First-principles data

AlN [Fm-3m], Ni on Al's site / r²SCAN with HSE06 band edges / unpaired-spin count for q = +1 0.00 / unpaired-spin count for q = 0 1 / unpaired-spin count for q = -1 2 / unpaired-spin count for q = -2 1 / unpaired-spin count for q = -3 0.00
1:2 ordered perovskite Ba3MgNb2O9, Ba vacancy (V_Ba), site 2d at 1/3 2/3 0.33 / r²SCAN with HSE06 band edges / unpaired-spin count for q = +2 0.00 / unpaired-spin count for q = +1 1 / unpaired-spin count for q = 0 0.00 / unpaired-spin count for q = -1 1 / unpaired-spin count for q = -2 0.00
MgSeO4 [Cmcm], S substitutional on O (S_O), site 8f at 0 0.24 0.04 / r²SCAN with HSE06 band edges / unpaired-spin count for q = +2 0.00 / unpaired-spin count for q = +1 1 / unpaired-spin count for q = 0 0.00
Ba(BF4)2 [C2/m], Na substitutional on Ba (Na_Ba) / r²SCAN with HSE06 band edges (remark: further charges may be stable) / unpaired-spin count for q = 0 1 / unpaired-spin count for q = -1 0.00
Ca3Ga2P4 [C2/c], P vacancy, site 8f at 0.15 0.09 0.94 / r²SCAN with HSE06 band edges (remark: further charges may be stable) / unpaired-spin count for q = +1 0.00 / unpaired-spin count for q = 0 1 / unpaired-spin count for q = -1 0.00 / unpaired-spin count for q = -3 0.00
cubic ZnSe, Ti substitutional on Zn (Ti_Zn) / r²SCAN with HSE06 band edges / unpaired-spin count for q = +2 0.00 / unpaired-spin count for q = +1 1 / unpaired-spin count for q = 0 2
cubic Mg3P2, Ni substitutional on Mg (Ni_Mg) / r²SCAN with HSE06 band edges (remark: further charges may be stable) / unpaired-spin count for q = +1 3 / unpaired-spin count for q = 0 2 / unpaired-spin count for q = -1 1
Ba2Nb2O7 [Cmc21], O vacancy (V_O), site 4a at 0 0.3 0.21 / r²SCAN with HSE06 band edges (remark: further charges may be stable) / unpaired-spin count for q = +2 0.00 / unpaired-spin count for q = +1 1
orthorhombic Ca2Si, Al substitutional on Si (Al_Si) / r²SCAN with HSE06 band edges / unpaired-spin count for q = 0 1 / unpaired-spin count for q = -1 0.00
MgSnAsP [I212121], Mg-on-Sn antisite (Mg_Sn) / r²SCAN+rVV10 with HSE06 band edges (remark: further charges may be stable) / unpaired-spin count for q = -1 1 / unpaired-spin count for q = -2 0.00
Sb2SeS2 [Pnma], S vacancy (V_S), site 4c at 0.36 0.25 0.77 / r²SCAN+rVV10 with HSE06 band edges (remark: By its imaginary polar vibration the perfect crystal would distort at 0 K, and these numbers are for the undistorted form) / unpaired-spin count for q = +2 0.00 / unpaired-spin count for q = 0 0.00 / unpaired-spin count for q = -1 1
Zn3O(SO4)2 [P21/m], Cu on Zn's site, site 2a at 0 0 0 / r²SCAN with HSE06 band edges / unpaired-spin count for q = +1 0.00 / unpaired-spin count for q = 0 1 / unpaired-spin count for q = -1 0.00
Ag2ZnGeSe4 [I-4], Ge vacancy / r²SCAN with HSE06 band edges (remark: further charges may be stable) / unpaired-spin count for q = +2 0.00 / unpaired-spin count for q = +1 1 / unpaired-spin count for q = 0 0.00 / unpaired-spin count for q = -1 1 / unpaired-spin count for q = -2 2
LiBa2ReN4 [P21/m], N vacancy (V_N), site 2e at 0.37 0.25 0.03 / r²SCAN with HSE06 band edges (remark: further charges may be stable) / unpaired-spin count for q = +1 0.00 / unpaired-spin count for q = 0 1
α-Mg2V2O7, Co substitutional on Mg (Co_Mg), site 4e at 0.15 0.12 0.46 / r²SCAN with HSE06 band edges / unpaired-spin count for q = +2 1 / unpaired-spin count for q = +1 0.00 / unpaired-spin count for q = 0 3 / unpaired-spin count for q = -1 2
AgCu2TaSe4 [P-42m], N on Se's site / r²SCAN+rVV10 with HSE06 band edges (remark: further charges may be stable) / unpaired-spin count for q = 0 1 / unpaired-spin count for q = -1 0.00
Zn3BeO4 [Pmn21], N substitutional on O (N_O), site 4b at 0.22 0.68 0.6 / r²SCAN with HSE06 band edges / unpaired-spin count for q = +2 1 / unpaired-spin count for q = +1 2 / unpaired-spin count for q = 0 1 / unpaired-spin count for q = -1 0.00
AuAsOS [P21], Se substitutional on As (Se_As), site 2a at 0.45 0.39 0.7 / r²SCAN with HSE06 band edges / unpaired-spin count for q = +1 0.00 / unpaired-spin count for q = 0 1 / unpaired-spin count for q = -1 0.00
GaAlP2 [R3m], Ga vacancy / r²SCAN with HSE06 band edges (remark: further charges may be stable) / unpaired-spin count for q = +3 0.00 / unpaired-spin count for q = +2 1 / unpaired-spin count for q = +1 0.00 / unpaired-spin count for q = -1 2 / unpaired-spin count for q = -2 1 / unpaired-spin count for q = -3 0.00
Ca2ZrTiSi2O10 [P-1], P substitutional on Si (P_Si) / r²SCAN with HSE06 band edges (remark: further charges may be stable) / unpaired-spin count for q = +1 0.00 / unpaired-spin count for q = 0 1
TbPtSb [F-43m], O on Sb's site / r²SCAN with HSE06 band edges / unpaired-spin count for q = 0 1 / unpaired-spin count for q = -1 0.00
ScAlCO [P63mc], Al vacancy (V_Al) / r²SCAN with HSE06 band edges (remark: further charges may be stable) / unpaired-spin count for q = +3 0.00 / unpaired-spin count for q = -1 2 / unpaired-spin count for q = -2 1 / unpaired-spin count for q = -3 0.00
CuP2Se [Pbca], As substitutional on Se (As_Se) / r²SCAN+rVV10 with HSE06 band edges / unpaired-spin count for q = 0 1 / unpaired-spin count for q = -1 0.00
wurtzite GaSb [P63mc], Ga-on-Sb antisite (Ga_Sb) / r²SCAN+rVV10 with HSE06 band edges (remark: further charges may be stable) / unpaired-spin count for q = -1 1 / unpaired-spin count for q = -2 0.00